DFT results

Crystal	Symmetry	Case	Functional	Remark	Result	expt.
VNiLa2O6	R-3	-	r²SCAN	-	largest spin moment on one atom 1.641 μB	-
Sc4FeSeS2	P2/m	-	PBEsol	-	bulk modulus 90 GPa	-
Sn4HfSe10	P-3m1	-	rev-vdW-DF2	-	energy of formation -0.54 eV/atom	-
InZr4Sc	Cmmm	-	HSE06	-	energy of formation -0.19 eV/atom	-
Sn5C4O	R-3m	-	r²SCAN+D3(BJ)	-	density of states within about 0.2 eV of the Fermi level 0.183 states/eV per atom	-
CuCdO2	I-42d	-	WC	-	net moment 0.23 μB/atom	-
RhCu2	Cmcm	-	MACE-MPA-0 (machine-learned potential)	-	shear modulus (Hill average) 48.24 GPa; Young's modulus (Hill average) 131.2 GPa; Poisson's ratio (Hill average) 0.359; longitudinal speed of sound in a polycrystal 4.706 km/s; transverse speed of sound in a polycrystal 2.204 km/s; elastic Debye temperature 315.7 K	-
Bi2Pb2O7	Fd-3m	-	TM	-	volume 14.9 Å³/atom	-
In5Lu3	Cmmm	-	HSE06	without LO-TO splitting	top optical phonon 145 cm-1	-
Sc2Al	P63/mmc	+1% biaxial strain in the (10-10) plane	PET-OMAD-S (machine-learned potential)	-	energy relative to the unstrained cell 1.651 meV/atom; mean in-plane stress, positive in tension 1.303 GPa	-
PtNiMg4S8	C2/m	-	PET-OMAD-S (machine-learned potential)	-	volume 19.1 Å³/atom	-
NbPbSrNaO6	F-43m	-	HSE06	-	mean electron mass 0.30 m_e	-
IrLi4O4	I4/m	-	HSE06	not the ground state	lowest optical phonon at the zone centre (negative if imaginary) 183.8 cm⁻¹	-
CuSc	Pm-3m	on the lattice of ScAg	PBEsol	without LO-TO splitting	top optical phonon 138 cm-1	-
CuNi2AuIn2	Cmmm	on the lattice of PdNi2AuIn2	PBEsol	-	calculated band gap 0.00 eV	-
CaAl2Te4	P-42m	-	LDA	without LO-TO splitting	top optical phonon 361 cm-1	-
C20H8S2	P21/c	at 4 GPa	SCC-DFTB+LJ (tight binding)	-	calculated smallest direct gap 2.097 eV	-
Mo3RuCN	Imm2	+1% uniaxial strain along [100], other dimensions held	r²SCAN	-	mean distance to the nearest neighbour 2.100 Å; shortest distance from Ru to its first shell of neighbours 2.118 Å; longest distance from Ru to its first shell of neighbours 2.154 Å	-
Ni4Pt4Fe5	I4/m	-	PBEsol+DMFT	-	largest lasting moment of a d shell in the paramagnet 2.404 μB; largest instantaneous moment of a d shell 2.698 μB	-
2H-gallium(II) sulfide	-	-1.5% uniaxial strain along [11-20]	optB88-vdW	-	calculated smallest direct gap 1.869 eV	unstrained GaS (hexagonal, P63/mmc): smallest direct gap 3.05 eV
C2F6Hg2O6S2	P-1	at 6 GPa	HSE06+D3(BJ)	-	calculated smallest direct gap 4.836 eV	-
Au4RhSc5	P4/mmm	-	HSE06	-	density of states within about 0.2 eV of the Fermi level 0.402 states/eV per atom	-
strontium iron niobate	C2/m	+1.2% uniaxial strain along [010]	PBEsol+DMFT	not the ground state	largest lasting moment of a d shell in the paramagnet 4.679 μB; largest instantaneous moment of a d shell 4.709 μB	-
RhRuCa2O6	C2/m	-	vdW-DF-cx	-	energy of formation -2.05 eV/atom	-